DFT results

| compound | symmetry | system | functional | result |
|---|---|---|---|---|
| triclinic IrSbPS4Br3 | P-1 | Si_P | the study of a defect (r2SCAN+rVV10, against HSE06's band edges) | defect formation energy for a midgap Fermi level, minimized over the allowed atomic chemical potentials 0.72 eV |
| cubic ScPtP | F-43m | - | DFT-r2SCAN | B_0 139 GPa |
| tetragonal LaFe2Ge2 | I4/mmm | - | DFT-r2SCAN | shear modulus G 46 GPa; Young's modulus (Y) 120 GPa |
| monoclinic Bi2SeS2 | C2/m | - | r2SCAN+D4 | calculated band gap 1.33 eV |
| Cs2RbCuF6 | Fm-3m | - | r2SCAN+U | B_0 39 GPa |
| tetragonal Fe3AlSi2 | P4/mmm | - | RPA on RPBE's orbitals, for r2SCAN's lowest face | surface energy γ (RPA) 2.25 J m-2 |
| rhombohedral CsPt2Se3 | R-3m | - | r2SCAN+rVV10 | B_0 33 GPa |
| orthorhombic SrLa2Rh4As4 | Pmmm | - | DFT-r2SCAN | B_0 102 GPa |